Calculated properties

| Crystal | Space group | Case | Method | Remark | Result | lab value |
|---|---|---|---|---|---|---|
| MnCl2Br2 | P-1 | Re substituting for Mn, 1 in 6 | DFT-HSE06 | - | theoretical widest gap in the density of states around EF 0.726 eV; theoretical E_LUMO − E_HOMO 0.726 eV; total spin moment per cell 18 Bohr magnetons; maximum local spin moment 3.640 Bohr magnetons | - |
| Sn2Ge3 | Cm | Mn substituting for Sn (next to 3 Ge and 1 Sn), 1 in 12 | HISS | - | electronic density of states near the Fermi level (within about 0.4 eV) 0.155 states/eV per atom; spin polarisation near the Fermi level 29.00 %; total spin moment per cell 3.965 Bohr magnetons; maximum local spin moment 4.325 Bohr magnetons | - |
| WMoPt₄ | - | (110)-oriented film, ~8 Å thick, outermost Mo replaced by Ti | DFT-HSE06 | - | theoretical Eg 0.00 eV | - |
| Rb₂Na₃Br₅ | C2/m | - | r2SCAN+D3(BJ)-ATM | - | volume 31.9 A^3/atom | - |
| metallic silver | - | (311) surface, slab thickness = 12.2 Å | SCC-DFTB (tight binding) | - | electronic density of states near the Fermi level (within about 0.2 eV) 0.315 states/eV per atom | - |
| InAl₂Ga₃PAs₅ | Cm | - | TPSS | doubtful: it includes the strain energy of another functional's geometry | ΔH_mix relative to InAl₅PAs₅ (Cm) and InGa₅PAs₅ (Cm) 1.012 meV per atom | - |
| indium pyrosilicate | C2/m | As substitutional on O (site 3 of 3), substituted fraction x = 1/28 | DFT-PBEsol | - | theoretical E_LUMO − E_HOMO 0.554 eV | - |
| boron monoselenide | R3m | - | HSE06+D3 | - | volume 16.4 A^3/atom | - |
| ScZrSe | - | (101)-oriented film, ~10 Å thick, indexed on the ordered crystal's axes, outermost Sc replaced by Y | DFT-PBEsol | - | mean nearest-neighbour distance 2.710 Å; out-of-plane distance between the outermost atoms 9.720 Å; nearest-neighbour separation between a substitutional atom and the host film 2.760 Å | - |
| BaAg₂SnS₂Se₂ | C2 | I substitutional on Se, substituted fraction x = 1/8 | DFT-r2SCAN | - | substitution energy E_sub 1.06 eV | - |
| distrontium silicate | Fddd | Sn substitutional on Si, substituted fraction x = 1/6 | vdW-DF-cx | doubtful: it includes the strain energy of another functional's geometry | substitution energy E_sub 5.05 eV | - |
| Cu₂GeSSe₂ | Imm2 | - | PET-MAD-S 1.6 (machine-learned potential) | - | formation enthalpy -0.32 eV per atom | - |
| Ti₄NbCN₄ | I4/mmm | neutral vacancy on the Ti sublattice (next to 6 N), 50-atom supercell | HSEsol | - | electronic density of states near the Fermi level (within about 0.4 eV) 0.282 states/eV per atom | - |
| LiLaGe₂ | Pnma | neutral vacancy on the La sublattice, vs. pure elements, 32 atoms/cell | r2SCAN+rVV10+SOC | doubtful: it includes the strain energy of another functional's geometry | defect formation energy 3.87 eV | - |
| Ir₄Pt₅ | I4/mmm | (110) surface, slab thickness = 11.7 Å | DFT-HSE06 | - | theoretical Eg 0.00 eV | - |
| CsTe | Pbam | - | TASK | - | theoretical widest gap in the density of states around EF 1.885 eV; theoretical E_LUMO − E_HOMO 1.885 eV | - |
| Y₅Ru₂Au | Fmmm | Ni substitutional on Au, substituted fraction x = 1/4 | optB86b-vdW | - | electronic density of states near the Fermi level (within about 0.4 eV) 0.822 states/eV per atom | - |
| Sn3Ge5 | P-4m2 | neutral Ge vacancy (next to 4 Sn), 32-atom cell, Sn-rich | DFT-HSE06 | doubtful: it includes the strain energy of another functional's geometry | defect formation energy 2.22 eV | - |
| Sr₃Fe₂SnO₉ | P-3m1 | - | DFT-HSE06 | - | theoretical Eg 0.00 eV | - |
| elemental gallium | Cmcm | (110) surface, slab thickness = 13.1 Å | SOGGA | doubtful: it includes the strain energy of another functional's geometry | E_surf 0.60 J m⁻² | Ga (Cmce): mean surface energy = 0.77 J/m² (293 K) |
| Ta₂VW₃ | P4/mmm | - | optB88-vdW | - | electronic density of states near the Fermi level (within about 0.4 eV) 0.792 states/eV per atom | - |
| TiV₃O₈ | C222 | - | DFT-r2SCAN | - | mass density 4.149 g/cm3; mean nearest-neighbour distance 1.914 Å; unit cell dimension a 5.334 Å; cell length b 9.262 Å; unit-cell edge length c 5.325 Å; mean nearest-neighbour (NN) distance of titanium for a coordination number of 6 1.949 Å | - |
| KSb₄F₁₃ | I-4 | neutral vacancy on the F sublattice (site 4 of 4), vs. pure elements, 36 atoms/cell | DFT (LDA) | doubtful: it includes the strain energy of another functional's geometry | defect formation energy 4.53 eV | - |
| TaNbW₂ | Fm-3m | neutral vacancy on the Ta sublattice, 32-atom supercell | DFT-r2SCAN | - | electronic density of states near the Fermi level (within about 0.4 eV) 0.720 states/eV per atom | - |
| RhPt₂Zn | R-3m | (11-20) surface, slab thickness = 9.6 Å | DFT-PBEsol | - | magnetization M 0.00 μ_B/atom | - |
| LaScAl₄ | C2/m | neutral Sc on the La site, 36-atom supercell | HSE03+SOC | - | electronic density of states near the Fermi level (within about 0.4 eV) 0.491 states/eV per atom | - |
| SrYAu₂Zn₂ | P-3m1 | (11-20) surface, slab thickness = 6.8 Å | HSEsol | doubtful: it includes the strain energy of another functional's geometry | E_surf 1.13 J m⁻² | - |
| SrPdTe | I4₁md | - | r2SCAN+rVV10 | doubtful: the gap is so narrow that the bands may be inverted | hole effective mass (harmonic mean over directions) 0.400 mₑ | - |
| BaZrNb₂O₈ | P-3m1 | (11-20) surface, slab thickness = 8.8 Å | r2SCAN+D3(BJ)-ATM | - | work function Φ 5.19 eV | - |
| Bi2S2Se | Immm | - | MACE-MPA-0+D3(BJ) (machine-learned potential) | - | formation enthalpy -0.39 eV per atom | - |
| NaCl-type strontium monosulfide | - | - | MS2 | - | theoretical Eg 2.93 eV | band gap = 4.1 eV (298 K) |
| Zr₅S₈ | R-3m | neutral vacancy on the Zr sublattice (site 2 of 3), 26-atom supercell | r2SCAN+D3(BJ) | - | electronic density of states near the Fermi level (within about 0.4 eV) 0.242 states/eV per atom | - |